Computed values

orthorhombic Ni$_8$TiZrAs$_4$ (#65) by PBE => density of electronic states g(E) within roughly 0.4 eV on either side of the Fermi level 0.768 states/eV per atom
eta2-CuAl (#12), Co-for-Cu substitution (site 3 of 3), 1/15 substitution by LDA => density of electronic states g(E) within roughly 0.4 eV on either side of the Fermi level 0.216 states/eV per atom
trigonal SnGa$_2$Ag$_9$ (#147), neutral Sn on the Ga site, 36-atom supercell by PBEsol => density of electronic states g(E) within roughly 0.4 eV on either side of the Fermi level 0.302 states/eV per atom
VTaNbC3 (P3m1), Zr substituting for Nb, 1 in 4 by LDA (remark: doubtful: the cells may differ in a second way, such as a distortion that only some of them made, so their differences needn't come from the stated change) => density of electronic states g(E) within roughly 0.4 eV on either side of the Fermi level 0.369 states/eV per atom
rhombohedral TiZr$_2$HfN$_4$ (#160), O-for-N substitution (next to 3 Hf and 3 Ti), 1/16 substitution by PBE => density of electronic states g(E) within roughly 0.4 eV on either side of the Fermi level 0.356 states/eV per atom
trigonal Pt$_2$STe$_3$ (#156) by PBE+D3(BJ) => density of electronic states g(E) within roughly 0.4 eV on either side of the Fermi level 0.363 states/eV per atom
Hf3VO8 (C2/m) by PBEsol (remark: doubtful) => density of electronic states g(E) within roughly 0.4 eV on either side of the Fermi level 0.280 states/eV per atom, spin polarization around the Fermi energy 99.29 %
tetragonal Co$_2$YB$_2$ (#139), Mn-for-Co substitution, 1/10 substitution by PBE => density of electronic states g(E) within roughly 0.4 eV on either side of the Fermi level 0.444 states/eV per atom
tetragonal Au$_3$Pt$_3$W$_2$ (#99) by PBEsol => density of electronic states g(E) within roughly 0.4 eV on either side of the Fermi level 1.406 states/eV per atom
monoclinic C$_2$Si$_3$ (#8), B-for-Si substitution (site 2 of 6), 16.7% B doping by PBEsol (remark: doubtful) => density of electronic states g(E) within roughly 0.4 eV on either side of the Fermi level 0.143 states/eV per atom
orthorhombic ReMo$_3$S$_8$ (#25), neutral S vacancy (site 3 of 4), 24-atom supercell by GFN1-xTB (tight binding) (remark: doubtful: it relaxed to a cell whose proportions differ from the given one's by over 8%) => density of electronic states g(E) within roughly 0.4 eV on either side of the Fermi level 0.281 states/eV per atom
trigonal Ti$_7$WN$_8$ (#164), neutral O interstitial, 32-atom supercell by RPBE => density of electronic states g(E) within roughly 0.4 eV on either side of the Fermi level 0.451 states/eV per atom
hexagonal NbSe$_2$ (#194), neutral H interstitial, 24-atom supercell by revTPSS (remark: doubtful) => density of electronic states g(E) within roughly 0.4 eV on either side of the Fermi level 0.569 states/eV per atom
B20 PtAl (P213) by PBEsol => density of electronic states g(E) within roughly 0.4 eV on either side of the Fermi level 0.239 states/eV per atom
monoclinic SnNbS$_3$Se (#8) by r2SCAN+SOC => density of electronic states g(E) within roughly 0.4 eV on either side of the Fermi level 0.244 states/eV per atom
orthorhombic WTaO$_4$ (#65), N-for-O substitution (next to 1 Ta and 2 W), 25% N doping by LDA (remark: doubtful: the cell's symmetry or starting geometry may have kept it from a lower structure) => density of electronic states g(E) within roughly 0.4 eV on either side of the Fermi level 0.499 states/eV per atom